DFT results

* S at the Σ3(111)[11̄0] coherent twin boundary in fcc Ir, solute coverage of 1.3 nm⁻²: r2SCAN (remark: this method missed its lab check) segregation energy at the most favorable segregation site, referenced to the lowest-energy bulk Ir site (negative means segregation is favorable) -0.21 eV